{"compound": "TiMn3Co4", "space_group": "Im-3m, No. 229", "system": "transition: Curie", "method": "PBE force theorem", "paramagnetic Curie temperature θp (force theorem) [K]": 1028, "width of the magnon spectrum from force-theorem calculations [meV]": 712, "Dsw (magnetic force theorem) [meV Å²]": 536}
{"compound": "CsCoFeO4", "space_group": "P6_3, No. 173", "system": "transition: Curie", "method": "PBE force theorem", "paramagnetic Curie temperature θp (force theorem) [K]": -2063, "width of the magnon spectrum from force-theorem calculations [meV]": 466}
{"compound": "MnPdF4", "space_group": "I4_1md, No. 109", "system": "transition: Néel", "method": "PBE force theorem", "paramagnetic Curie temperature θp (force theorem) [K]": -321}
{"compound": "LiFeCr4Se8", "space_group": "F-43m, No. 216", "system": "transition: Curie", "method": "PBE force theorem", "paramagnetic Curie temperature θp (force theorem) [K]": -181, "width of the magnon spectrum from force-theorem calculations [meV]": 108, "Dsw (magnetic force theorem) [meV Å²]": 320}
{"compound": "Lu2Co17", "space_group": "R-3m, No. 166", "system": "transition: Curie", "method": "PBE force theorem", "paramagnetic Curie temperature θp (force theorem) [K]": 1514, "width of the magnon spectrum from force-theorem calculations [meV]": 692, "Dsw (magnetic force theorem) [meV Å²]": 742}
{"compound": "NbFeGe", "space_group": "P-62m, No. 189", "system": "transition: Néel", "method": "PBE force theorem", "paramagnetic Curie temperature θp (force theorem) [K]": -161}
{"compound": "MnNi6CuH2", "space_group": "Fm-3m, No. 225", "system": "transition: Curie", "method": "PBE force theorem", "paramagnetic Curie temperature θp (force theorem) [K]": 333, "width of the magnon spectrum from force-theorem calculations [meV]": 47, "Dsw (magnetic force theorem) [meV Å²]": 130}
{"compound": "TiFe3Co4", "space_group": "Im-3m, No. 229", "system": "transition: Curie", "method": "PBE force theorem", "paramagnetic Curie temperature θp (force theorem) [K]": 1445, "width of the magnon spectrum from force-theorem calculations [meV]": 867, "Dsw (magnetic force theorem) [meV Å²]": 461}
{"compound": "FeV(BO3)2", "space_group": "R-3, No. 148", "system": "transition: Curie", "method": "PBE force theorem", "paramagnetic Curie temperature θp (force theorem) [K]": -334, "width of the magnon spectrum from force-theorem calculations [meV]": 100, "Dsw (magnetic force theorem) [meV Å²]": 275}
{"compound": "CuMn2InTe4", "space_group": "I-42m, No. 121", "system": "transition: Néel", "method": "PBE force theorem", "paramagnetic Curie temperature θp (force theorem) [K]": -580, "width of the magnon spectrum from force-theorem calculations [meV]": 56, "magnon speed vm (force theorem) [km/s]": 28.7}
{"compound": "RbCr5Te4Se4", "space_group": "C2/m, No. 12", "system": "transition: Curie", "method": "PBE force theorem", "paramagnetic Curie temperature θp (force theorem) [K]": 250, "width of the magnon spectrum from force-theorem calculations [meV]": 69, "Dsw (magnetic force theorem) [meV Å²]": 120}
{"compound": "Li4Mn2AgAs3", "space_group": "Imm2, No. 44", "system": "transition: Curie", "method": "PBE force theorem", "paramagnetic Curie temperature θp (force theorem) [K]": -2462, "width of the magnon spectrum from force-theorem calculations [meV]": 135}
{"compound": "LaFeNi4", "space_group": "Cmmm, No. 65", "system": "transition: Curie", "method": "PBE force theorem", "paramagnetic Curie temperature θp (force theorem) [K]": 734, "width of the magnon spectrum from force-theorem calculations [meV]": 141, "Dsw (magnetic force theorem) [meV Å²]": 453}
{"compound": "L12 triiron aluminide", "system": "transition: Curie", "method": "PBE force theorem", "paramagnetic Curie temperature θp (force theorem) [K]": 1755, "width of the magnon spectrum from force-theorem calculations [meV]": 533, "Dsw (magnetic force theorem) [meV Å²]": 513}
{"compound": "FePd6Bi", "space_group": "Fm-3m, No. 225", "system": "transition: Néel", "method": "PBE force theorem", "paramagnetic Curie temperature θp (force theorem) [K]": -307}
{"compound": "Mn3CN", "space_group": "I4mm", "system": "transition: Néel", "method": "PBE force theorem", "paramagnetic Curie temperature θp (force theorem) [K]": -365, "width of the magnon spectrum from force-theorem calculations [meV]": 321, "magnon speed vm (force theorem) [km/s]": 40.6}